Computed values

Task: estimate the SevenNet-l3i5+D3(BJ) (machine-learned potential) result for cubic gallium antimonide (+1% uniaxial strain along [001]).
Answer: energy difference ΔE with respect to the unstrained lattice 0.285 meV/atom and applied uniaxial stress (σ > 0 for tension) 0.335 GPa